First-principles data

α-quartz SiO2(10-10) with 7.6 × 10¹⁴ vicinal silanols cm⁻², etch step (*O)3Si(OH) + H2O(g) → (*O)2Si(OH)2 + *OH (H2O breaking the Si-O back bond), 1.31 nm² slab model by r2SCAN+rVV10 (remark: this method missed its lab check on barriers) → activation barrier (from the adsorbed state) 2.01 eV, transition-state energy (relative to the separated reactants) 1.35 eV, reverse barrier 1.32 eV
Cl/NH-terminated β-Si3N4(0001) (6.0 Cl/nm², 6.0 NH/nm²), etch step (*N)SiCl3 + HCl(g) + H2O(g) → *NH + H2O(g) + SiCl4(g) (HCl breaking the last Si-N back bond, with H2O as the proton's relay; once the site has reacted with 2 HCl), 1.50 nm² slab model by RPBE//r2SCAN+rVV10 (remark: r2SCAN+rVV10 missed its lab check on barriers; includes the strain of a crowded layer) → activation barrier (from the adsorbed state) 2.04 eV, transition-state energy (relative to the separated reactants) 2.07 eV, reverse barrier (from the adsorbed products) 3.97 eV, overall barrier (largest rise from any state to a later one, desorption included) 2.07 eV
otherwise Cl-terminated Ge(001)-(2×1), reaction SiH3Cl(g) → SiH2Cl* + H* (dissociative adsorption) at the two atoms of one dimer (bare Ge and bare Ge), lateral cell area of 2.56 nm² by r2SCAN+rVV10 (remark: this method missed its lab check on barriers) → activation barrier (from the adsorbed state) 0.56 eV, transition-state energy (relative to the separated reactants) -0.06 eV, reverse barrier 1.73 eV
Si(100)-(2×1), with one Cl on each dimer atom, etch step (*Si)2(*SiCl)Si• + PF5(g) → (*Si)2(*SiCl)SiF + PF4(g) (the dangling bond taking F from PF5), 1.18 nm² cell by rev-vdW-DF2//r2SCAN+rVV10 (remark: r2SCAN+rVV10 missed its lab check on barriers; semilocal DFT tends to lower or remove radicals' barriers) → activation barrier (from the adsorbed state) 0.62 eV, transition-state energy (relative to the separated reactants) 0.41 eV, reverse barrier (from the adsorbed products) 0.96 eV, overall barrier (largest rise from any state to a later one, desorption included) 0.62 eV